First-principles data

r2SCAN ΔSCF on r2SCAN+rVV10 geometries predicts that a C atom (in C2H6In; bonded to 3 H and In; one of 2 alike) of the adsorbed product of the step Si-H* + InMe3 → Si-InMe2* + CH4 on Si(100)-(2×1) with two H atoms per dimer, one at each end (adsorption density 0.85 nm⁻²) (remark: not checked against measurements; the product may have lower forms) has an E$_B$(C 1s) − E$_B$(C 1s, C bonded to 3 H and In in gas-phase InMe3) of -0.94 eV, an initial-state part of the C 1s shift (relative to C bonded to 3 H and In in gaseous InMe3) of 0.50 eV and a final-state (screening) part of the C 1s shift (relative to C bonded to 3 H and In in gaseous InMe3) of -1.44 eV.